Calculated properties

| Formula | System | Method | Remark | Result |
|---|---|---|---|---|
| α-alumina | complex of a zinc-for-aluminum substitution and an yttrium-for-aluminum substitution (ZnAl–YAl), charge +2, spin 3/2, about C1 symmetry, nucleus: O with 3 Al at 1.91 to 2.13 Å, with the most spin | PBEsol on HSE06 geometries | the ground state is unsure | Fermi contact hyperfine coupling a_iso of ¹⁷O -8.16 MHz; ¹⁷O anisotropic hfi parameter (A∥ − a)/2 -26.3 MHz; eQV_zz/h at the ¹⁷O nucleus -7.32 MHz; ∫(ρ↑ − ρ↓) dV over the atom's Voronoi cell 0.513 electrons |
| m-zirconia | complex of a niobium-for-zirconium substitution and a nitrogen-for-oxygen substitution (NbZr–NO), charge -1, spin 1/2, on the O site with 4 Zr at a mean 2.21 Å, about C1 symmetry, nucleus: O with 1 Nb at 2.03 Å and 2 Zr at 2.08 to 2.14 Å, 2.03 Å from the atom with the most spin | DFT-HSE06 | - | Fermi contact hyperfine coupling a_iso of ¹⁷O 3.75 MHz; ¹⁷O anisotropic hfi parameter (A∥ − a)/2 -3.28 MHz; eQV_zz/h at the ¹⁷O nucleus -1.51 MHz; asymmetry parameter η 0.42; ∫(ρ↑ − ρ↓) dV over the atom's Voronoi cell 0.029 electrons; integrated p spin density inside the atomic PAW sphere 0.002 electrons |